First-principles data

tetragonal AgScF4 (space group P4/mmm); vdW-DF-C09 (remark: doubtful: it includes the strain energy of another functional's geometry); formation energy per atom: -3.09 eV atom⁻¹
orthorhombic WSi2 (space group Pnma); DFT-r2SCAN; calculated density: 9.403 g cm⁻³; avg. NN distance rNN: 2.495 Å; unit-cell edge length a: 6.072 Å; lattice constant b: 3.342 Å; c-axis lattice parameter: 8.355 Å; average distance from the W site to its 9 nearest neighbors: 2.592 Å; vs measured: WSi2 (tetragonal, I4/mmm): density 9.87 g/cm³ (theoretical density)
monoclinic Y3Co2Pb3 (space group C2/m); DFT-HSE06; calculated energy gap: 0.00 eV
orthorhombic Sc5AsS4 (space group Immm); DFT (LDA) (remark: doubtful: it includes the strain energy of another functional's geometry); formation energy per atom: -1.99 eV atom⁻¹
HfMoS2Te2 (space group P3m1); r2SCAN+rVV10; calculated density: 6.927 g cm⁻³; avg. NN distance rNN: 2.586 Å; unit-cell edge length a: 3.591 Å; c-axis lattice parameter: 12.75 Å; average distance from the Mo site to its 6 nearest neighbors: 2.608 Å
tetragonal Y2Pt2In (space group P4/mbm), (001) biaxial strain, ε = +3%; HLE17 (remark: doubtful); density of states N(E) averaged over approximately EF ± 0.2 eV: 0.551 states/eV per atom
monoclinic C4H6 (space group C2/m); rVV10; atomic volume: 8.8 Å³ per atom
orthorhombic ScNaSnS4 (space group Imma); PET-OMat-S (machine-learned potential); arithmetic mean of the Voigt and Reuss shear moduli: 15.91 GPa; aggregate Young's modulus Y (VRH): 43.12 GPa; Poisson's ratio (Hill): 0.355; polycrystalline P-wave velocity: 4.773 km/s; polycrystalline shear wave velocity: 2.261 km/s; Debye temperature from elastic constants: 262.5 K
CuInSnTeSe3 (space group P1), +2.4% uniaxial strain along [010], other dimensions held; DFT-PBEsol; E_strain: 1.981 meV/atom; uniaxial stress (tension positive): 1.130 GPa
orthorhombic CaZn (space group Cmcm); DFT-r2SCAN; atomic volume: 26.2 Å³ per atom
orthorhombic CTe2 (space group Ibam); PET-OMAD-S+D3(BJ) (machine-learned potential) (remark: doubtful: it relaxed to a cell whose proportions differ from the given one's by over 8%); arithmetic mean of the Voigt and Reuss shear moduli: 9.44 GPa; aggregate Young's modulus Y (VRH): 23.46 GPa; Poisson's ratio (Hill): 0.242
monoclinic MgCd2Te3 (space group C2), +1.5% shear deformation between [100] and [010]; DFT-r2SCAN; orientationally averaged effective hole mass (harmonic average): 0.425 m₀; E_strain: 0.371 meV/atom; shearing stress: 0.256 GPa
monoclinic Na2MgZrSeS3 (space group Pm); DFT (LDA); orientationally averaged effective hole mass (harmonic average): 0.586 m₀
monoclinic ordered K0.5Rb0.5CdIrCl6 (space group C2), uniaxially strained by +1% along [100]; r2SCANh; calculated Eg^dir: 3.482 eV
monoclinic Pd3Ni3Ge2Si2 (space group Cm); PET-OMat-S (machine-learned potential); K0: 132 GPa
cubic Cu7Cd (space group Fm-3m), uniaxially strained by +1.5% along [001]; DFT-r2SCAN; atomic volume: 12.6 Å³ per atom